Simulation summary

tetragonal CuZn$_2$AlSe$_4$ [I$\bar{4}$2m, tetragonal] was studied in DFT (PBEsol), where its enthalpy of formation equals -0.63 eV per atom.

Within LAK, rhombohedral HgPb$_3$S$_3$Se [R3m, rhombohedral] (remark: doubtful: it includes the strain energy of another functional's geometry) is found to have an enthalpy of formation of -0.48 eV per atom.

tetragonal Hf$_4$Mo [I4/m, tetragonal] was studied in r2SCAN meta-GGA, where its enthalpy of formation equals -0.01 eV per atom.

monoclinic Ba$_2$SnGeO$_6$ [P2$_1$, monoclinic] was studied in DFT-LDA (remark: doubtful: it includes the strain energy of another functional's geometry), where its enthalpy of formation equals -2.45 eV per atom.

hexagonal SrPtP [P$\bar{6}$m2, hexagonal] was studied in rMS-RPBEl, where its enthalpy of formation equals -1.05 eV per atom.

monoclinic K$_2$AuCoO$_4$ [Pm, monoclinic] was studied in mBEEF (remark: doubtful: it includes the strain energy of another functional's geometry), where its enthalpy of formation equals -1.29 eV per atom.

Within DFT-LDA, tetragonal LuScTi$_4$Co$_6$ [I4/mmm, tetragonal] (remark: doubtful: it includes the strain energy of another functional's geometry) is found to have an enthalpy of formation of -0.38 eV per atom.

Within TM, rhombohedral Cu$_2$MoBr$_6$ [R$\bar{3}$, rhombohedral] (remark: doubtful: it includes the strain energy of another functional's geometry) is found to have an enthalpy of formation of -0.55 eV per atom.

Within vdW-DF, YScCTe [P-3m1] is found to have an enthalpy of formation of -0.99 eV per atom.

Ba2AuO2Cl [R-3m] was studied in MACE-MPA-0 (machine-learned potential), where its enthalpy of formation equals -2.18 eV per atom.

monoclinic AlB$_3$N$_3$As [Pm, monoclinic] was studied in r2SCAN meta-GGA, where its enthalpy of formation equals -0.60 eV per atom.

LaScCu2O4 [P-3m1] was studied in mBEEF, where its enthalpy of formation equals -2.48 eV per atom.